First-principles data

Task: estimate the LDA result for a neutral phosphorus monovacancy (V_P) (9-fold site) in Sc3Ni4P4 [C2/m, #12] (33-atom cell, from the pure elements) (remark: doubtful: it includes the strain energy of another functional's geometry).
Answer: formation enthalpy 3.44 eV

Task: estimate the r²SCAN result for Sr3CaIrO6 [R-3c].
Answer: max. atomic spin moment ms 0.518 μB

Q: What does GGA-PBEsol give for CaZnSbH [R-3m, #166]?
A: The formation energy from the elements is -0.54 eV atom⁻¹.

Task: estimate the optB88-vdW result for the Cs2WBr6 (111) surface [Fm-3m, #225] (18.3 Å film) (remark: doubtful: it includes the strain energy of another functional's geometry).
Answer: γ_surf 0.20 J m⁻²

Q: What does HSE give for a germanium-for-selenium substitution (Ge_Se) (4-fold site) in Bi2Se3O10 [C2/c, #15] (1 in 6)?
A: The calculated largest Eg near the Fermi energy is 3.326 eV, the calculated HOMO-LUMO gap is 1.210 eV, the cell spin magnetic moment is 2 μB and the max. atomic spin moment ms is 0.320 μB.

Q: What does EAM (force field) give for the (110) surface of Fe5PtPd4 [P4/mmm] (7.6 Å film)?
A: The γ_surf is 1.89 J m⁻².

Q: What does r²SCAN give for the YMn2Si (11-20) surface [R3m, #160] (7.7 Å film) (remark: doubtful: it includes the strain energy of another functional's geometry)?
A: The γ_surf is 1.48 J m⁻².

Task: estimate the r²SCAN result for the BaSr2Zn (110) surface [P4mm, #99] (5.7 Å film).
Answer: γ_surf 0.40 J m⁻²

Q: What does r²SCAN give for YPd2Sn [P63/mmc, #194]?
A: The near-Fermi-level density of states (DOS, window half-width ≈ 0.4 eV) is 0.462 states/eV per atom.

Q: What does HSE give for a niobium-for-zirconium substitution (Nb_Zr) in Zr2MoFe3 [R-3m, #166] (1 in 12)?
A: The near-Fermi-level density of states (DOS, window half-width ≈ 0.4 eV) is 0.507 states/eV per atom, the DOS spin polarization near EF is -2.45 %, the cell spin magnetic moment is 1.946 μB and the max. atomic spin moment ms is 3.014 μB.

Task: estimate the r²SCAN result for a neutral Zn vacancy in BaCaZnTe3 [Cmcm] (36-atom cell) (remark: doubtful: the moment doesn't fit the electron count, so bands are partly filled on this k-mesh).
Answer: cell spin magnetic moment 1.354 μB and max. atomic spin moment ms 0.380 μB

Task: estimate the r²SCAN+rVV10 result for the Cr3Mn4 (001) surface [I4/mmm, #139] (9.7 Å film).
Answer: γ_surf 3.95 J m⁻²